Simulation summary

compound  space group  system  method  remark  result
single molybdenum adatom on the (110) surface of tantalum whose outermost layer is 25 at.% molybdenum  -  -  r²SCAN+rVV10  the added element's arrangement is assumed  shortest distance to an Ta atom at the transition state of the lowest-barrier hop 2.41 Å; adatom height at the transition state of the easiest hop, relative to the clean surface's outermost atom 1.82 Å; Bader charge at the transition state of the lowest-barrier hop -0.35 e; absolute value of the Hirshfeld-projected spin moment on the adatom, easiest-hop TS 0.99 Bohr magnetons
SnO2 (P42/mnm) doped on the Sn site at an atomic ratio W/(W+Sn) of 6.25% (1.7×10²¹ cm⁻³)  -  neutral dopants arranged periodically, fixed undoped r2SCAN cell, without spin-orbit interaction  TASK on r²SCAN geometries  not checked against measurements; dopant states pin the Fermi level, so the carrier count is an estimate  dopant scattering strength for electrons 1.90 eV from the band edge at scattering vector 0.82 Å⁻¹, as rms matrix element times cell volume 61 eV Å³
bixbyite In2O3  Ia-3  C on O's site, charge -1, 1 unpaired electron  DFT (r2SCAN)  -  dNN(C–In) 2.12 Å; spring constant for stretching between carbon and the closest indium atom 11.2 eV/Å²; d(C–In) for the 2nd closest In atom 2.16 Å; radial C–In force constant kr (2nd closest neighbouring In atom) 9.3 eV/Å²; 3rd shortest C–In interatomic distance 2.17 Å; C–In stretching force constant for the 3rd nearest In atom 8.7 eV/Å²
Ni  No. 225  Cd impurity on the (111) surface, 12.0 Å terraces separated by type-A steps on unreconstructed (557), with one Cd atom adsorbed in a threefold fcc terrace hollow for every 7.3 Å of step  RPBE on rescaled PBEsol geometries  -  Cd magnetic moment 0.0 Bohr magnetons
gas-phase reaction TiCl2(OiPr)2 → TiCl2(OiPr) + OiPr  -  -  CCSD(T)//PBE0-D3(BJ)  not checked against measurements  ΔH_diss(298 K) of the bond 419.9 kJ/mol
CN on O-precovered Ru(0001) (9.8 O/nm²)  -  simulation cell of 1.02 nm² in the surface plane  optB88-vdW//rev-vdW-DF2  the same calculation in rev-vdW-DF2 missed its lab check on clean surfaces  ΔE_form with CH4, NH3 and H2 gases as the energy reference 2.77 eV; change in adsorption energy relative to the clean surface (positive = weaker binding) 1.09 eV
the gas-phase dissociative ionization e⁻ + ZrClBr3 → ZrClBr2 + Br⁺ + 2 e⁻  -  -  PBE0-D3(BJ)//ωB97X-D3(BJ)  not checked against measurements  0 K thermochemical limit for the reaction 15.95 eV
a shorted capacitor of tetragonal (P4mm) PbTiO3 (001) between Ru-ended RuAl(001) electrodes  -  17 cation planes thick, ending in TiO2, CsCl-type RuAl strained to fit the film, abrupt single-domain model, planes counted from the interface that the polarization points away from  r²SCAN+rVV10  not checked against measurements; the electrode is strained by up to 8.0%  plane-resolved DOS at E = EF in cation plane no. 7 8.7e-06 per eV per cation; plane-resolved DOS at E = EF in cation plane no. 8 2.1e-05 per eV per cation; plane-resolved DOS at E = EF in cation plane no. 9 0.00038 per eV per cation; plane-resolved DOS at E = EF in cation plane no. 10 0.00018 per eV per cation; plane-resolved DOS at E = EF in cation plane no. 11 0.012 per eV per cation; plane-resolved DOS at E = EF in cation plane no. 12 0.0011 per eV per cation